monoclinic W3Al8 (100) surface [C2/m, no. 12], 13.4 Å film by PBEsol -> density of states within about 0.2 eV of the Fermi level 0.487 states/eV per atom
MoCo2Al [Fm-3m], (110) surface, 6.2 Å film by HSE06 -> density of states within about 0.2 eV of the Fermi level 0.474 states/eV per atom, spin polarisation near the Fermi level -7.04 %, largest spin moment on one atom 1.805 μB
rhombohedral Ta5Ni8 (10-11) surface [R-3m, no. 166], 12.2 Å film by r²SCAN -> density of states within about 0.2 eV of the Fermi level 0.889 states/eV per atom
Pt3Pd2, slab cut parallel to the (110) plane, about 8 Å thick ({100} on the underlying cubic axes), with Au for the outermost Pd by LDA -> density of states within about 0.2 eV of the Fermi level 1.527 states/eV per atom
rhombohedral Mn2Fe2Co [R-3m, no. 166] by r²SCAN -> density of states within about 0.2 eV of the Fermi level 1.413 states/eV per atom, shear modulus (Hill average) 159.5 GPa, Young's modulus (Hill average) 407.6 GPa, elastic constant C11 577.6 GPa, elastic constant C12 198.0 GPa, elastic constant C13 145.3 GPa
hexagonal MnIr3 (11-20) surface [P-6m2, no. 187], 5.4 Å film by PBEsol (remark: doubtful) -> density of states within about 0.2 eV of the Fermi level 1.406 states/eV per atom, spin polarisation near the Fermi level 1.81 %, largest spin moment on one atom 3.298 μB
tetragonal NiTe (100) surface [I4/m, no. 87], 13.6 Å film by mBEEF -> density of states within about 0.2 eV of the Fermi level 0.500 states/eV per atom
monoclinic ScZr2Au6 (010) surface [C2/m, no. 12], 15.3 Å film by HISS -> density of states within about 0.2 eV of the Fermi level 0.316 states/eV per atom
hexagonal Hf3RhAu2Al3 [P-62m, no. 189] by MS-B86bl -> density of states within about 0.2 eV of the Fermi level 0.481 states/eV per atom
orthorhombic TaV4Ga3 (100) surface [Immm, no. 71], 8.5 Å film by r²SCAN -> density of states within about 0.2 eV of the Fermi level 0.684 states/eV per atom
TaNb9 [P4/mmm], (110) surface, 4.6 Å film by PBEsol -> density of states within about 0.2 eV of the Fermi level 1.153 states/eV per atom
rhombohedral NaZr2AsTe2 (11-20) surface [R-3m, no. 166], 7.9 Å film by PBEsol -> density of states within about 0.2 eV of the Fermi level 0.458 states/eV per atom
orthorhombic RuIn3 (100) surface [Pnma, no. 62], 10.9 Å film by PBEsol -> density of states within about 0.2 eV of the Fermi level 0.556 states/eV per atom
tetragonal Ag7Cu3 (110) surface [P4/mmm, no. 123], 8.1 Å film by HSE06 -> density of states within about 0.2 eV of the Fermi level 0.257 states/eV per atom
HfPt3Pd4 [Immm] by BEEF-vdW -> density of states within about 0.2 eV of the Fermi level 0.859 states/eV per atom
orthorhombic Hf4TiC2N3 (010) surface [Immm, no. 71], 9.0 Å film by LDA -> density of states within about 0.2 eV of the Fermi level 0.241 states/eV per atom
hexagonal LaScNiP2 (10-10) surface [P63mc, no. 186], 13.8 Å film by HSE06 -> density of states within about 0.2 eV of the Fermi level 0.234 states/eV per atom
tetragonal Ir3CuZn4 (100) surface [I4/mmm, no. 139], 8.4 Å film by r²SCAN -> density of states within about 0.2 eV of the Fermi level 0.489 states/eV per atom
half-Heusler ZrRuSb (110) surface, 15.5 Å film by PBEsol -> density of states within about 0.2 eV of the Fermi level 1.122 states/eV per atom
rhombohedral MgNi4Ga3 (10-10) surface [R-3m, no. 166], 5.9 Å film by PBEsol -> density of states within about 0.2 eV of the Fermi level 0.608 states/eV per atom
Zr3ZnN [Cmcm], (110) surface, 12.7 Å film by PBEsol -> density of states within about 0.2 eV of the Fermi level 0.906 states/eV per atom
monoclinic ZrTi2Nb6 (010) surface [C2/m, no. 12], 6.9 Å film by HSE06 -> density of states within about 0.2 eV of the Fermi level 0.968 states/eV per atom
rhombohedral Au2Sn3 (10-11) surface [R-3c, no. 167], 5.9 Å film by HSE06 -> density of states within about 0.2 eV of the Fermi level 0.394 states/eV per atom
AuCu2Zn [I-4m2] by PBEsol -> density of states within about 0.2 eV of the Fermi level 0.294 states/eV per atom, mean Fermi velocity 10.98 10⁵ m/s, shear modulus (Hill average) 39.47 GPa, Young's modulus (Hill average) 109.2 GPa, elastic constant C11 180.4 GPa, elastic constant C12 146.1 GPa